formula, symmetry, system, method, remark, result
monoclinic ZrO2, P2_1/c, "pair made of a Si substitutional on Zr and a Si substitutional on Zr, charge 0, atom: O with 2 Si at 1.67 to 1.87 Å and 1 Zr at 2.31 Å, 1.7 Å from the defect", r2SCAN, -, Bader charge of O (ground state) -1.58 e; change in the Bader charge of O (from the perfect crystal) -0.28 e
"hydroxylated α-Al2O3(0001), with 15.3 bridging OH per nm²", -, "surface O atom (bonded to H and 2 Al, and to Al of the adsorbate; donating 2 H bonds to O; 0.1 Å below the adsorbate-free surface's top heavy atom; one of 2 alike) beside the adsorbed product of the step O-AlH2(NEtMe2)* + H2O → O-AlH(OH)(NEtMe2)* + H2 (earlier: AlH3(NEtMe2) binds at O-H and loses H as H2), coverage 0.73 per nm²", r2SCAN on r2SCAN+rVV10 geometries, the product may have lower forms, "Bader charge of O (ground state) -1.56 e; Bader charge of O (with the core hole, counting its charge) -0.97 e; range of the initial-state O 1s shifts over the like atoms (highest less lowest) 0.26 eV"
rhombohedral LaAlO3, R-3c, "N on O's site next to a vacancy of La, charge +2", r2SCAN, -, Bader charge of O (one atom 3.2 Å from the defect's centre) -1.51 e; Bader charge of Al (mean over 2 atoms 3.2 Å from the defect's centre) 2.50 e; Bader charge of O (one atom 3.3 Å from the defect's centre) -1.55 e; Bader charge of O (one atom 3.6 Å from the defect's centre) -1.54 e; Bader charge of O (mean over 2 atoms 3.8 Å from the defect's centre) -1.56 e; Bader charge of O (one atom 3.9 Å from the defect's centre) -1.56 e
α-quartz SiO2(10-10) with 7.6 vicinal silanols per nm², -, "surface O atom (bonded to H and Si, and to Ga of the adsorbate; donating an H bond to O; level with the adsorbate-free surface's top heavy atom) beside intact adsorbed GaMe3, coverage 0.76 per nm²", r2SCAN on r2SCAN+rVV10 geometries, -, "Bader charge of O (ground state) -1.52 e; Bader charge of O (with the core hole, counting its charge) -0.90 e"